Calculated properties

Q: What does G0W0@ωB97X-D3(BJ)//ωB97X-D3(BJ) give for gaseous W(SiMe3)F5 (name: pentafluoro(trimethylsilyl)tungsten) (remark: not checked against measurements)?
A: The binding energy of occupied level 1 (counted from the highest, with levels of like energy grouped) is 9.8 eV, the binding energy of occupied level 2 (counted from the highest, with levels of like energy grouped) is 11.7 eV, the binding energy of occupied level 3 (counted from the highest, with levels of like energy grouped) is 14.1 eV, the binding energy of occupied level 4 (counted from the highest, with levels of like energy grouped) is 14.1 eV, the binding energy of occupied level 5 (counted from the highest, with levels of like energy grouped) is 14.3 eV and the binding energy of occupied level 6 (counted from the highest, with levels of like energy grouped) is 14.3 eV.